First-principles data

ZrNiBi [F-43m]
functional: DFT (r2SCAN)
near-Fermi-level density of states (DOS, window half-width ≈ 0.4 eV): 0.618 states/eV per atom

InSn₃Ge₁₁C₃ [P1], far configuration
functional: r2SCAN+rVV10
near-Fermi-level density of states (DOS, window half-width ≈ 0.4 eV): 0.121 states/eV per atom